r2SCAN meta-GGA gives the interchange of one C atom and one Si atom in CSi3 (space group P-4m2) (charge: 0) an energy to exchange two nearby atoms of -1.43 eV.
r2SCAN meta-GGA gives the interchange of one Bi atom and one Te atom in Bi6O12Te (space group R-3) (charge: 0) an energy to exchange two nearby atoms of 1.61 eV.
r2SCAN meta-GGA predicts that the interchange of one Cu atom and one Sr atom in CuO7P2Sr (space group P21/c) (charge: 0) has an energy to exchange two nearby atoms of 2.79 eV.
r2SCAN meta-GGA gives Ba and Pd on each other's sites in BaPd2S4 (space group P21/m) (charge: 0) (remark: ends as another defect, in which an exchanged atom lies far from the site that it was given) an energy to exchange two nearby atoms of 1.87 eV.